Computed values

monoclinic Hf₂Zr₂CN [C2] by OFR2 (remark: doubtful: it includes the strain energy of another functional's geometry) -> energy of mixing from Zr4CN and Hf4CN in the I-4m2 structure 2.736 meV/atom